Computed values

| Formula | Symmetry | System | Theory | Median energy of the optical transitions [eV] |
|---|---|---|---|---|
| orthorhombic lead cadmium selenide (Pb3CdSe4) | Amm2, no. 38 | P = 2 GPa | GW (G0W0@HSE06) | 3.376 |